Q: What does LDA give for Ca₂AuCu (space group Amm2, No. 38)?
A: The average volume per atom is 22.7 Å^3/atom.

Task: estimate the HSE06+D3(BJ) result for ordered PtSe₁.₅Te₀.₅ (space group P3m1, No. 156) (uniaxial strain ∥ [1-100]: +2%).
Answer: average volume per atom 20.0 Å^3/atom